Sn4As3Se (Cmmm) / r2SCAN+rVV10 / interband imaginary permittivity ε″ at 3 eV 18 / interband imaginary permittivity ε″ at 5 eV 3.0
Ba3Al2Se6 (C2/c) / r2SCAN+rVV10 / stiffness coefficient c44 13.3 GPa / stiffness coefficient c55 18.1 GPa / stiffness coefficient c66 15.8 GPa / stiffness coefficient c15 -1.1 GPa / stiffness coefficient c25 0.6 GPa / stiffness coefficient c35 -2.0 GPa
MnNi2Al3 (P4/mmm) / r²SCAN / bulk modulus K 131 GPa
Sm4Mg3Co2 (P2/m) / r²SCAN / stiffness coefficient c44 34.0 GPa / stiffness coefficient c55 30.7 GPa / stiffness coefficient c66 27.3 GPa / stiffness coefficient c15 4.2 GPa / stiffness coefficient c25 2.8 GPa / stiffness coefficient c35 0.3 GPa